At the harmonic transition-state theory on rev-vdW-DF2 level, dissociation of surface-bound cyclo[CH2CH2CH2CH2CH2CH2] into cyclo[CH2CH2CH2CH2CH2CH]* and H* on Al3Ti(110) terminated by Al (remark: this method missed its lab check on barriers) shows a log10 of the forward rate constant in s⁻¹ (200 °C) of -3.4, a log10 of the forward rate constant in s⁻¹ (300 °C) of -0.6, a log10 of the forward rate constant in s⁻¹ (400 °C) of 1.3, a log10 of the backward rate constant in s⁻¹ (300 °C, per site at unit coverages) of 4.0 and a log10 of the reaction probability per collision from the gas (300 °C) of -12.5.
According to harmonic transition-state theory on optB88-vdW//rev-vdW-DF2, dissociation of adsorbed cyclo[CH2CH2CH2CH2CH2CH] into cyclo[CH2CH2CH2CH2CHCH]* and H* on Ru(10-15) (remark: the same calculation in rev-vdW-DF2 missed its lab check on barriers) has a log10 of the forward rate constant in s⁻¹ (200 °C) of 12.5, a log10 of the forward rate constant in s⁻¹ (300 °C) of 12.7, a log10 of the forward rate constant in s⁻¹ (400 °C) of 12.8 and a log10 of the backward rate constant in s⁻¹ (300 °C, per site at unit coverages) of 6.4.
According to harmonic transition-state theory on RPBE//rev-vdW-DF2, the reaction SiClOCH(CH2N(CH3)2)(CH3)* → dmap* + SiCl* on Si-terminated NiSi2(111) (dmap: 1-dimethylamino-2-propoxide) has a log10 of the forward rate constant in s⁻¹ (200 °C) of 11.4, a log10 of the forward rate constant in s⁻¹ (300 °C) of 11.7, a log10 of the forward rate constant in s⁻¹ (400 °C) of 11.9 and a log10 of the backward rate constant in s⁻¹ (300 °C, per site at unit coverages) of 7.3.
At the harmonic transition-state theory on rev-vdW-DF2 level, the reaction Al(acac)I* → AlI* + acac* on Al-terminated θ-CuAl2(001) (acac: acetylacetonate) (remark: this method missed its lab check on barriers; the surface itself rearranges) shows a log10 of the forward rate constant in s⁻¹ (200 °C) of 1.9, a log10 of the forward rate constant in s⁻¹ (300 °C) of 3.9, a log10 of the forward rate constant in s⁻¹ (400 °C) of 5.2 and a log10 of the backward rate constant in s⁻¹ (300 °C, per site at unit coverages) of 6.7.
According to harmonic transition-state theory on r²SCAN+rVV10//rev-vdW-DF2, the reaction Si(CH3)(N(C(CH3)(NCH(CH3)2))(CH(CH3)2))* → SiN(C(CH3)(NCH(CH3)2))(CH(CH3)2)* + CH3* on Cu(111) (remark: the same calculation in rev-vdW-DF2 missed its lab check on barriers) has a log10 of the forward rate constant in s⁻¹ (200 °C) of -0.3, a log10 of the forward rate constant in s⁻¹ (300 °C) of 2.0, a log10 of the forward rate constant in s⁻¹ (400 °C) of 3.5 and a log10 of the backward rate constant in s⁻¹ (300 °C, per site at unit coverages) of 6.4.
According to harmonic transition-state theory on RPBE//rev-vdW-DF2, Al(C2H5)3* + TiF4* -> Al(C2H5)3F* + TiF3* on γ-TiAl(110) with Al termination (remark: only an estimate, as no saddle converged) has a log10 of the forward rate constant in s⁻¹ (200 °C, per site at unit coverages) of 5.6, a log10 of the forward rate constant in s⁻¹ (300 °C, per site at unit coverages) of 7.0 and a log10 of the forward rate constant in s⁻¹ (400 °C, per site at unit coverages) of 7.9.
At the harmonic transition-state theory on r²SCAN+rVV10//rev-vdW-DF2 level, the reaction SiH3F* → SiH3* + F* on Si-terminated Mo3Si(110) (remark: the same calculation in rev-vdW-DF2 missed its lab check on barriers) shows a log10 of the forward rate constant in s⁻¹ (200 °C) of 7.0, a log10 of the forward rate constant in s⁻¹ (300 °C) of 8.0, a log10 of the forward rate constant in s⁻¹ (400 °C) of 8.7, a log10 of the backward rate constant in s⁻¹ (300 °C, per site at unit coverages) of 9.9 and a log10 of the reaction probability per collision from the gas (300 °C) of 0.0.
At the harmonic transition-state theory on rev-vdW-DF2 level, the reaction SiN(CH3)2* → N(CH3)2* + Si* on Si/Ti-terminated C54-TiSi2(131) (axes a < b < c) (remark: this method missed its lab check on barriers) shows a log10 of the forward rate constant in s⁻¹ (200 °C) of 10.2, a log10 of the forward rate constant in s⁻¹ (300 °C) of 10.8, a log10 of the forward rate constant in s⁻¹ (400 °C) of 11.2 and a log10 of the backward rate constant in s⁻¹ (300 °C, per site at unit coverages) of 9.7.
At the harmonic transition-state theory on optB88-vdW//rev-vdW-DF2 level, the reaction Ir(MeCp)(chd)* → Ir(cyclo[CH2CHCHCHCHCH])(MeCp)* + H* on Ir(111) precovered with 1.2 (MeCp) per nm² (1.61 nm² cell, chd: 1,3-cyclohexadiene) (remark: the same calculation in rev-vdW-DF2 missed its lab check on clean surfaces' barriers; may be too fast, as any rise to the separated fragments isn't counted) shows a log10 of the forward rate constant in s⁻¹ (200 °C) of 6.6, a log10 of the forward rate constant in s⁻¹ (300 °C) of 7.5 and a log10 of the forward rate constant in s⁻¹ (400 °C) of 8.2.
At the harmonic transition-state theory on RPBE//rev-vdW-DF2 level, CHNCH* → HCN* + CH* on Al/Ir-terminated IrAl(110) shows a log10 of the forward rate constant in s⁻¹ (200 °C) of -2.6, a log10 of the forward rate constant in s⁻¹ (300 °C) of 0.1, a log10 of the forward rate constant in s⁻¹ (400 °C) of 2.1 and a log10 of the backward rate constant in s⁻¹ (300 °C, per site at unit coverages) of 4.6.
According to harmonic transition-state theory on rev-vdW-DF2, the reaction Rh(Me-amd)(CO)* → Rh(CO)* + Me-amd* on Rh(111) (Me-amd: N,N'-dimethylacetamidinate) (remark: this method missed its lab check on barriers) has a log10 of the forward rate constant in s⁻¹ (200 °C) of 7.1, a log10 of the forward rate constant in s⁻¹ (300 °C) of 8.2, a log10 of the forward rate constant in s⁻¹ (400 °C) of 8.9 and a log10 of the backward rate constant in s⁻¹ (300 °C, per site at unit coverages) of 11.7.
According to harmonic transition-state theory on r²SCAN+rVV10//rev-vdW-DF2, the reaction Co(CO)2(NO)* → Co(CO)2* + NO* on Co/Si-terminated CoSi(100) (remark: the same calculation in rev-vdW-DF2 missed its lab check on barriers; no saddle was found on the path; the slab's lower magnetic state isn't used) has a log10 of the forward rate constant in s⁻¹ (200 °C) of 11.2, a log10 of the forward rate constant in s⁻¹ (300 °C) of 11.7, a log10 of the forward rate constant in s⁻¹ (400 °C) of 12.1 and a log10 of the backward rate constant in s⁻¹ (300 °C, per site at unit coverages) of 11.0.
According to harmonic transition-state theory on optB88-vdW//rev-vdW-DF2, the reaction MoH2Cp2* → MoHCp2* + H* on Mo(110) precovered with 1.7 (Cp) per nm² (1.75 nm² of surface per periodic cell) (remark: the same calculation in rev-vdW-DF2 missed its lab check on clean surfaces' barriers; may be too fast, as any rise to the separated fragments isn't counted) has a log10 of the forward rate constant in s⁻¹ (200 °C) of 10.0, a log10 of the forward rate constant in s⁻¹ (300 °C) of 10.7, a log10 of the forward rate constant in s⁻¹ (400 °C) of 11.1 and a log10 of the reaction probability per collision from the gas (300 °C, if the layer doesn't block it) of 0.0.
At the harmonic transition-state theory on RPBE//rev-vdW-DF2 level, the elementary step SiCl2N(CH3)2* + * → SiClN(CH3)2* + Cl* on TaSi2(10-12) with Si termination (remark: the barrier may be far too high, as the path may not begin at the reactant's lowest pose) shows a log10 of the forward rate constant in s⁻¹ (200 °C) of 4.7, a log10 of the forward rate constant in s⁻¹ (300 °C) of 6.1, a log10 of the forward rate constant in s⁻¹ (400 °C) of 7.2 and a log10 of the backward rate constant in s⁻¹ (300 °C, per site at unit coverages) of 6.0.
According to harmonic transition-state theory on rev-vdW-DF2, the reaction cyclo[CH(SiCl)CHCHCHCH]* → cyclo[CH(Si)CHCHCHCH]* + Cl* on Si-terminated hexagonal MoSi2(10-11) (remark: this method missed its lab check on barriers) has a log10 of the forward rate constant in s⁻¹ (200 °C) of 9.4, a log10 of the forward rate constant in s⁻¹ (300 °C) of 9.9, a log10 of the forward rate constant in s⁻¹ (400 °C) of 10.3 and a log10 of the backward rate constant in s⁻¹ (300 °C, per site at unit coverages) of 5.9.
At the harmonic transition-state theory on RPBE//rev-vdW-DF2 level, the reaction Ti(CH3CH(CH3)O)* + H* → Ti* + CH3CH(CH3)OH* on N/Ti-terminated TiN(100) (remark: the saddle is only one stage's, and another may be higher; DFT didn't follow the whole path) shows a log10 of the forward rate constant in s⁻¹ (200 °C, per site at unit coverages) of -3.8, a log10 of the forward rate constant in s⁻¹ (300 °C, per site at unit coverages) of -0.9, a log10 of the forward rate constant in s⁻¹ (400 °C, per site at unit coverages) of 1.1 and a log10 of the backward rate constant in s⁻¹ (300 °C, per site at unit coverages) of 12.7.